First-principles data

methylated amorphous SiO2 with 2.8 Si-CH3/nm² and 1.4 OH/nm² (model of SiOCH), reaction C2H3O2* + H2O → AcOH + OH* at a full inhibitor layer of acetic acid (bound by AcOH + OH* → C2H3O2* + H2O; 0.7 per nm²), slab cell with a surface area of 1.45 nm²
functional: r2SCAN+rVV10
remark: one patch of a glass that a learned potential made; the slab may have a lower form
H–O separation at the saddle point for the bond that forms: 1.11 Å
O–Si separation at the saddle point for the bond that forms: 1.77 Å
d_TS(O–H) of the bond cleaved in the reaction: 1.31 Å
d_TS(O–Si) of the bond cleaved in the reaction: 1.85 Å
minimum possible magnitude of the transition state's imaginary frequency: 94 cm^-1
ZPE correction to the transition-state energy, relative to the separated reactants: 0.07 eV